Within r²SCAN+rVV10, cubic CuIn31P32 (space group #215) is found to have a volume of 25.2 Å³ per atom.

Within r²SCAN+rVV10, the (0001) surface of brizziite (sodium metaantimonate) is found to have an ionization energy of 5.64 eV.

Within HSE06 without dispersion (on r²SCAN+rVV10's structures), orthorhombic NaCHN4·H2O (space group #51) (scheme: MBD-FI, parts: layers) is found to have an exfoliation energy in HSE06 without a dispersion term of 40.4 meV/Å².

Ni2GeO4 (space group Fd-3m) was studied in r²SCAN+U+rVV10, where its density equals 6.08 g/cm³ and its energy above competing phases equals -43 meV/atom.

Within r²SCAN, orthorhombic Ti3AlN (space group #63) is found to have a bulk modulus of 156 GPa.

tetragonal Pb2HfTiO6 (space group #107) was studied in r²SCAN, where its computed least direct gap equals 3.09 eV.

monoclinic Ag15PbCdIn15Se16S16 (space group #5) (without spin polarization) was studied in HSEsol, where its formation energy equals -0.53 eV per atom.

filled skutterudite LaRu4Sb12 was studied in PBEsol, where its magnetic moment equals 0.00 μB per atom.

Measurements on BAsO4 (I-4) find a density of 3.64 g/cm³ (tetragonal, 298 K). cristobalite-type boron arsenate was studied in r²SCAN+rVV10, where its density equals 3.71 g/cm³, its energy above competing phases equals -52 meV/atom and its cohesive energy equals 5.32 eV/atom.

Within r²SCAN, against HSE06's band edges, an O vacancy in orthorhombic perovskite barium titanium oxide is found to have a defect's deepest level, from the nearer band edge of 0.32 eV.

Mg2Ga2Ti2O9 (space group P-3c1) (no spin) was studied in HSE06, where its formation energy equals -2.69 eV per atom.

Within HSE06, as a correction to r²SCAN+rVV10, the tetragonal AgAl3As2Te2 (114) surface (space group #115) is found to have an ionisation energy by HSE06 of 5.24 eV and an electron affinity by HSE06 of 3.70 eV.

the orthorhombic LaPd3Pt2 (041) surface (space group #65) was studied in LDA, where its surface energy equals 1.78 J/m².

Mg2Ag5Cd5 (space group C2/m) was studied in r²SCAN, where its shear modulus equals 18 GPa and its Young's modulus equals 49 GPa.

When NbN (phase not stated) is measured, the band gap is 0 eV (a metal, no gap). δ′-niobium mononitride (space group #194) was studied in HSE06, where its computed band gap equals 0.00 eV.

Within DD-RSH-CAM with spin-orbit coupling, rhombohedral In6WO12 (space group #148) is found to have a computed excess of the least direct gap over the band gap by DD-RSH-CAM of 0.01 eV.